First-principles data

hydrogenated amorphous carbon (a-C:H) with 36% H (modelled as C96H54), reaction C=C + NH3 → C(NH2)-CH of one molecule with one C=C bond, lowest found in a search over such bonds / PBE0-D3(BJ) on r2SCAN+rVV10 geometries (remark: barely checked against measurements; the glass is a bond-switching model; probably about 0.2 eV too low, to judge by coupled cluster on molecules) / transition state energy E_TS (referenced to the free gas and pristine glass): 1.65 eV